DFT results

Crystal & Space group & Case & Functional & Remark & γ$_{surf}$ [J m-2] \\
\hline
(110) ZrNiSn half-Heusler surface & - & ISPIN = 1 & r2SCAN+rVV10 & - & 2.26 \\
Li2ZnS2 & P3m1 & (10-12) surface & r2SCAN+rVV10 & - & 0.52 \\
(111) CaGa$_2$SnAs$_4$ surface & I$\bar{4}$2m & - & r2SCAN+rVV10 & perhaps lowered by a distortion & 0.67 \\
(12$\bar{3}$1) TlNb$_6$Te$_3$S$_5$ surface & P$\bar{6}$ & - & r2SCAN+rVV10 & - & 1.02 \\
(111) CaLaGa$_3$S$_7$ surface & Cmm2 & - & r2SCAN+rVV10 & - & 0.71 \\
Na2CdS2 & Ibam & (141) surface & r2SCAN+rVV10 & - & 0.49 \\
La3Cu2 & I4/mmm & (001) surface & DFT (r2SCAN) & - & 0.68 \\
(001) Sr$_5$Al$_6$O$_{14}$ surface & Cmc2$_1$ & - & DFT (r2SCAN) & may be polar & 1.25 \\
(112) SrAg$_2$Bi$_2$ surface & P4/nmm & - & DFT (PBEsol) & - & 0.51 \\
(132) thortveitite-type In$_2$Ge$_2$O$_7$ surface & - & - & DFT (r2SCAN) & - & 1.18 \\
(20$\bar{2}$1) Zr$_2$CAs surface & P6$_3$/mmc & - & DFT (PBEsol) & - & 1.79 \\
(021) Zn$_3$Al$_2$Te$_6$ surface & C2 & - & r2SCAN+rVV10 & - & 0.50 \\